Task: estimate the GGA-PBE result for Y₃InN₄ (No. 139).
Answer: calculated widest gap near the Fermi level 0.911 eV and calculated gap between filled and empty levels 0.911 eV

Task: estimate the HSE result for a neutral In-on-Sc antisite in InScO₃ (No. 194) (30 atoms per supercell).
Answer: calculated widest gap near the Fermi level 3.594 eV and calculated gap between filled and empty levels 3.594 eV